Calculated properties

cubic MgCe (Pm-3m) was studied in HISS (remark: doubtful), where its spin polarisation near the Fermi level equals 74.40 % and its maximum local spin moment equals 0.400 μ_B. In the lab, it shows an ordered moment of 1.85 μB (CsCl type, for Ce, 4.2 K).
Within r²SCAN, Si on the Pt site (SiPt) in L12 MnPt3 (Pm-3m) (sublattice concentration 1/24) is found to have a spin polarisation near the Fermi level of 20.95 %, a net magnetic moment of the simulation cell (spin only) of 34.95 μ_B and a maximum local spin moment of 4.023 μ_B.
the tetragonal YFePdSi2(100) surface (I-4m2) (5.9 Å slab) was studied in r²SCAN, where its spin polarisation near the Fermi level equals -8.80 % and its maximum local spin moment equals 2.451 μ_B.
Within HSE06, rhombohedral Cu2Ti3CrS8 (R-3m) (remark: not the ground state; doubtful) is found to have a spin polarisation near the Fermi level of -72.56 %.
Within MGGAC, a neutral C-on-Ga antisite defect (CGa) in tetragonal YFe2Ga2C (P4/mmm) (24 atoms/cell) is found to have a spin polarisation near the Fermi level of 3.84 % and a maximum local spin moment of 2.055 μ_B.
the tetragonal Pr2BiO2(101) surface (I4/mmm) (11.3 Å slab) was studied in PBEsol (remark: doubtful), where its spin polarisation near the Fermi level equals 94.06 %.
the rhombohedral Ni2Cu4Al(11-20) surface (R3m) (6.4 Å slab) was studied in r²SCAN, where its spin polarisation near the Fermi level equals -37.64 %.
monoclinic Cu2Ni4Pd (Cm) was studied in PBEsol, where its spin polarisation near the Fermi level equals -45.24 %, its maximum local spin moment equals 0.561 μ_B and its ΔH_mix relative to Cu2Pd5 (C2/m) and Cu2Ni5 (C2/m) equals 20.02 meV per atom.